DFT results

At the rev-vdW-DF2 level, the reaction Ru(CH2CHCHCH2)(CO)* → Ru(CO)* + CH2CHCHCH2* on Ru(0001) shows a breaking Ru-C bond distance at the TS of 3.20 Å, an imaginary frequency of the transition state (magnitude, rigid slab) of 36 cm-1, a total net Bader charge of the adsorbed species in the TS geometry of -0.56 e and a ZPVE correction to the forward barrier height of -0.04 eV.
At the a collision-limit estimate on r²SCAN-D4//PBE0-D3(BJ) level, the gas-phase reaction Zr(NMe2)3(NEtMe) → Zr(NMe2)2(NEtMe) + NMe2 (remark: not checked against measurements) shows a log₁₀ of the upper-bound high-pressure-limit rate coefficient in s⁻¹ at 200 °C of -17.7, a log₁₀ of the upper-bound high-pressure-limit rate coefficient in s⁻¹ at 300 °C of -11.1 and a log₁₀ of the upper-bound high-pressure-limit rate coefficient in s⁻¹ at 400 °C of -6.5.
At the DFT-HSE06 level, Si-site Mg in 4H-SiC (4H polytype, charge -1, spin 1/2, on the quasi-cubic site of Si, about Cs symmetry, nucleus: C with 3 Si at 1.82 to 1.83 Å and 1 Mg at 2.08 Å, 3.45 Å from the atom with the most spin, mean of 2 alike) shows a ¹³C isotropic hyperfine parameter a_iso of 6.08 MHz, an axial component b of the carbon-13 hyperfine tensor (A∥ = a + 2b) of 6.73 MHz, a ∫(ρ↑ − ρ↓) dV over the atom's Voronoi cell of 0.064 electrons, a s-orbital spin population in the atom's PAW sphere of 0.002 electrons and a net p-electron spin within the atom's projector augmented-wave sphere of 0.037 electrons.
At the r²SCAN+rVV10 level, AlMe3 adsorbed on α-cristobalite SiO2(101) with 4.9 F per nm² (molecularly adsorbed at 0.61 per nm²) (remark: not checked against measurements; counts from the monomer, though the vapour can be largely dimers) shows an electronic adsorption energy ΔE_ads, exothermic negative of -0.53 eV.
According to ωB97X-D3(BJ), gaseous Ge2H4⁺ (doublet, cation of: digermene) has a zero-point energy correction of 0.821 eV, a lowest normal-mode frequency (harmonic) of 327 cm-1 and a harmonic wavenumber of the highest-frequency mode of 2297 cm-1.
According to DFT-r2SCAN, the vacancy-H pair (V(O)–H(i)) in rutile SnO2 (defect charge of +1) (remark: the H fills the vacancy) has a 2-atom average of the Sn net atomic charge (Bader) at 2.1 Å from the defect center of 2.47 e, a Bader charge of one Sn atom 2.2 Å from the defect center of 2.47 e, a Bader charge of one O atom 2.6 Å from the defect center of -1.26 e, a 8-atom average of the O net atomic charge (Bader) at 2.9 Å from the defect center of -1.27 e, a 2-atom average of the O net atomic charge (Bader) at 3.2 Å from the defect center of -1.27 e and a Bader charge of one O atom 3.5 Å from the defect center of -1.28 e.
According to r²SCAN+rVV10, a sliding α-In2Se3 vdW bilayer (inner cation planes fourfold coordinated, initial stacking AcBbA BcCaB, final stacking AcBbA CaAbC) (biaxial strain of -1%, stacking sequence read from the bottom up, capital letters denote anions) (remark: not checked against measurements) has a magnitude of the electrostatic potential step across a lone α-In2Se3 layer on this lattice of 1.379 V, a monolayer 2D elastic constant C11 of 80.3 N/m and a monolayer 2D elastic constant C12 of 33.8 N/m.
According to DFT-r2SCAN, Al (space group Fm-3m, No. 225) (constant hydrostatic P = 4 GPa, tension ∥ [100], other σij relaxed, σ and ε referenced to the state under P alone) (remark: past the first instability in r2SCAN) has a lowest vibrational frequency of a small supercell strained 20% in tension (rigid translations removed, imaginary shown as negative) of -1.74 THz, a lowest vibrational frequency of a small supercell strained 22.5% in tension (rigid translations removed, imaginary shown as negative) of -2.35 THz, a lowest vibrational frequency of a small supercell strained 25% in tension (rigid translations removed, imaginary shown as negative) of -2.75 THz and a lowest vibrational frequency of a small supercell strained 27.5% in tension (rigid translations removed, imaginary shown as negative) of -3.11 THz.
At the r²SCAN + T-matrix and Boltzmann transport level, a Mg substitutional in diamond (C) (defect charge -2, concentration 1e20 cm⁻³, carrier-phonon scattering not included) (remark: this method missed its lab check on dopants that give free carriers) shows a κL (300 K, boundary MFP 20 nm) of 60.3 W/(m·K), a κL (300 K, boundary MFP 100 nm) of 155 W/(m·K) and a κL (300 K, boundary MFP 1000 nm) of 305 W/(m·K).
At the rev-vdW-DF2 level, SiF* dissociation to F* and Si* on the Rh(111) surface (remark: this method missed its lab check) shows an energy barrier for the surface reaction from the adsorbed initial state of 1.93 eV.
According to CCSD(T)//ωB97X-D3(BJ), electron-impact ion-pair formation from gas-phase ReO3Cl giving ReO2Cl⁺ and O⁻ (remark: not checked against measurements; some of this molecule's thresholds have a large triples correction) has a thermochemical threshold at 0 K of 14.31 eV.
According to ωB97M-V//ωB97X-D3(BJ), electron-impact ion-pair formation from gas-phase CH2FCN giving CHFCN⁺ and H⁻ (parent molecule: fluoroacetonitrile) (remark: not checked against measurements) has a thermochemical threshold at 0 K of 12.92 eV.
At the r²SCAN-D4/SMD//B3LYP-D4 level, HF2⁻-mediated Si–N bond breaking in the Si(NH2)2F-NHSiH3 cluster model of silicon nitride in water (with 3 extra explicit water molecules and 1 M etchant, via an associative route) (remark: this method missed its lab check; probably overstates the barrier, as another protonated group would leave first; another path, with a much lower barrier, may be taken instead; ωB97M-V's Si-N barriers are far below those from measured etch rates) shows a maximum Gibbs energy rise from the reactants or any minimum to a later transition state at 25 °C of 52.2 kJ mol⁻¹ and a log10 of the pseudo-first-order Eyring rate constant per bond in s⁻¹ at 25 °C and 1 mol/L etchant of 3.7.
According to r²SCAN+rVV10, sphalerite-structure AlN:(Mg,Ta) with 25 at.% Mg and 12.5 at.% Ta relative to all cations (fully relaxed, single Al30Mg12Ta6N48 SQS) has an average volume per cation of 22.85 Å3.
At the ωB97M-V/SMD//B3LYP-D4 level, the third intermediate in the aqueous cleavage of the Si-N bond of Si(NH2)3-NHSi(NH2)3 (a cluster model of silicon nitride) by water (helped by H3PO4) (3 further explicit waters, etchant at 1 mol/L, associative path; at this point: adduct) shows a Si–N(leaving group) Wiberg bond index of 0.41, a partial charge on the central Si from IAO population analysis of 1.74 e, a leaving N atom charge (IAO) of -0.94 e and a Wiberg bond order (WBO) of the new silicon–oxygen bond of 0.71.
According to DD-r²SCAN, interstitial Hf in monoclinic HfO2 (space group P21/c) (net spin 1 μB at charge +3 and 0 μB at charge +2) (remark: such values missed their lab check) has a photon energy of vertical emission on electron capture at charge +3, if radiative of 1.27 eV and a vertical optical ionization energy, electron to the conduction band, initial charge state +2 of 2.96 eV.
According to harmonic transition-state theory on r²SCAN+rVV10//rev-vdW-DF2, the reaction Ti(CH3CH(CH3)O)(CH3C(CH3)O)* → Ti(CH3CH(CH3)O)* + CH3C(CH3)O* on Si/Ti-terminated C54-TiSi2(131) (axes a < b < c) (remark: the same calculation in rev-vdW-DF2 missed its lab check on barriers; the saddle has no imaginary mode on a rigid slab; the barrier may be too low, as DFT didn't follow the whole path) has a log10 of the forward rate constant in s⁻¹ at 200 °C of -7.6, a log10 of the forward rate constant in s⁻¹ at 300 °C of -3.8, a log10 of the forward rate constant in s⁻¹ at 400 °C of -1.1 and a common logarithm of the rate constant of the back reaction in s⁻¹ per site, at 300 °C and unit coverages of 6.6.
According to detailed balance with unit sticking on rev-vdW-DF2, CH3CCH on W(110) (remark: this method missed its lab check on binding energies) has a log10(k_des/s⁻¹) at 200 °C of -28.8, a log10(k_des/s⁻¹) at 300 °C of -20.7 and a log10(k_des/s⁻¹) at 400 °C of -15.0.
At the r²SCAN ΔSCF on r²SCAN+rVV10 geometries level, a Cl atom (bonded to Al of the surface; Cl-surface Al 2.13 Å) of the adsorbed product of the step HfCl3* → HfCl2* + Cl* (earlier: HfCl4 dissociates at its bond to Cl) on bare α-Al2O3(0001) (coverage 0.73 per nm²) (remark: its lab check passed, but had no case like this; the product may have lower forms) shows a Cl 2p3/2 core-level binding energy (CLBE, from the surface's pre-adsorption vacuum level, aligned to one measured peak) of 203.12 eV.
At the PBE0-D3(BJ)//ωB97X-D3(BJ) level, the electron-attachment-induced fragmentation of vapor-phase WO(OH)2 into W(OH)2⁻ and neutral O (remark: not checked against measurements) shows a thermochemical threshold at 0 K of 7.02 eV.
According to RPBE//rev-vdW-DF2, the reaction Ir(acac)3* → Ir(acac)2* + acac* on Ir(111) precovered with 1.9 acac per nm² (1.61 nm² cell, acac: acetylacetonate) (remark: the barrier may be too high, as the path starts above the reactants' lowest state; DFT didn't follow the whole path; the reactant is unbound in this method, so this means little) has an energy barrier for the surface reaction from the adsorbed initial state of 5.53 eV.
According to DFT-PBEsol, Bi on Mg's site in MgO (space group Fm-3m) (charge +1) has an interatomic separation r(Bi-O) for the 6 O atoms closest to Bi of 2.25 Å and a radial force constant kr between Bi and each of its 6 nearest O neighbours of 6.6 eV/Å².
According to r²SCAN with semicore states, a Zn atom (bonded to 4 O at 1.88 to 2.38 Å) in indium zinc oxide (amorphous, 5 In per 1 Zn) (quenched sample no. 1, free of defects) (remark: such values missed their lab check; a learned potential made the glass) has a ⁶⁷Zn C_Q of 41.5 MHz.
According to HSE06 on r²SCAN+rVV10 geometries, Mg-doped orthorhombic Pbcn Hf0.5Zr0.5O2 with 3.12% of cation sites doped and charge-compensating O vacancies on 1.56% of O sites (fully relaxed, single Zr16Hf15MgO63 SQS) (remark: not checked against measurements) has a total energy relative to the ferroelectric orthorhombic phase (Pca21) of 40.2 meV per formula unit.